First-principles data

Crystal	Symmetry	System	Theory	Result
Pb6SSe3Te2	Pmm2	Pb-site In (site 2 of 6), substituted fraction x = 1/12	optB88-vdW	theoretical gap between filled and empty levels 0.000 eV
AlAsGa4Sb4	Imm2	neutral antisite Al on the Sb sublattice (site 1 of 4), 30-atom supercell	DD-RSH-CAM	theoretical gap between filled and empty levels 0.000 eV
GeNO2	Pm	neutral vacant Ge site (site 1 of 2), 32-atom supercell	HSE06+D3(BJ)	theoretical gap between filled and empty levels 2.293 eV; net spin moment of the cell 4 μB; largest spin moment on one atom 0.974 μB
beta-Ga2Se3	Cc	Cr substituting for Ga (site 2 of 2), 1 in 12	PBEsol	theoretical gap between filled and empty levels 0.096 eV
Al4As5In4Sb3	Cm	neutral vacant Sb site (next to 1 Al and 3 In), 32-atom supercell	HSE06	theoretical gap between filled and empty levels 0.000 eV
CdZn5S4Se2	Pm	Bi substituting for Se (site 1 of 2), 1 in 4	PBEsol	theoretical gap between filled and empty levels 0.000 eV
wolframite-type gallium orthoniobate	-	Nb-site Mo, substituted fraction x = 1/8	HISS	theoretical gap between filled and empty levels 2.933 eV; net spin moment of the cell 1 μB; largest spin moment on one atom 0.581 μB
AsHgInSe	R3m	In-site Ti, substituted fraction x = 1/7	PBEsol	theoretical gap between filled and empty levels 0.000 eV